Q: What does r²SCAN give for BeSiAs2 (space group P-4m2)?
A: The total magnetic moment per atom is 0.0 μB per atom.

Q: What does r2SCAN+rVV10 give for MgBr2 (magnesium bromide) (space group Fd-3m)?
A: The total magnetic moment per atom is 0.0 μB per atom.

Q: What does PBEsol give for TaB (space group Pnma)?
A: The total magnetic moment per atom is 0.0 μB per atom.

Q: What does r2SCAN+rVV10 give for NaPd3Te2 (space group P6/mmm)?
A: The total magnetic moment per atom is 0.0 μB per atom.

Q: What does r²SCAN give for Ta4C3 (space group R3m)?
A: The total magnetic moment per atom is 0.0 μB per atom.

Q: What does r2SCAN+rVV10 give for YHTe (space group P-6m2)?
A: The total magnetic moment per atom is 0.0 μB per atom.

Q: What does r2SCAN+rVV10 give for Ba3B2S6 (space group R-3c)?
A: The total magnetic moment per atom is 0.0 μB per atom.

Task: estimate the HSE06+D3 result for HgIn2Se4 (space group C2/m).
Answer: total magnetic moment per atom 0.0 μB per atom

Task: estimate the r²SCAN result for Sr3Mg (space group Pm-3m).
Answer: total magnetic moment per atom 0.0 μB per atom

Task: estimate the r2SCAN+rVV10 result for NaPaXe2Br6 (space group Fm-3m).
Answer: total magnetic moment per atom 0.0 μB per atom

Q: What does r2SCAN+rVV10 give for NaAlI4 (space group I41/a)?
A: The total magnetic moment per atom is 0.0 μB per atom.

Q: What does r²SCAN give for Hf6Be15B8 (space group Fm-3m)?
A: The total magnetic moment per atom is 0.0 μB per atom.

Task: estimate the r2SCAN+rVV10 result for ordered Sn0.5Ge0.5Cl2 (space group Amm2).
Answer: total magnetic moment per atom 0.0 μB per atom

Task: estimate the r²SCAN result for Tl2WO4 (space group C2).
Answer: total magnetic moment per atom 0.0 μB per atom

Task: estimate the r2SCAN+rVV10 result for Sr2H2IBr (space group P4mm).
Answer: total magnetic moment per atom 0.0 μB per atom

Q: What does r²SCAN give for KMg4(BO3)3 (space group P2/c)?
A: The total magnetic moment per atom is 0.0 μB per atom.